Calculated properties

Within r2SCAN+U, CuMgV2O6 (space group Amm2) is found to have a net spin moment of 0.00 μB per atom.

Within r²SCAN, bismuth cobaltite (space group Pnma) is found to have a net spin moment of 0.00 μB per atom.

Within r²SCAN, Fe4Rh3Ir9 (space group Pm-3m) is found to have a net spin moment of 0.00 μB per atom.

CaMgAg2Bi2 (space group P21/m) was studied in r2SCAN+rVV10, where its net spin moment equals 0.00 μB per atom.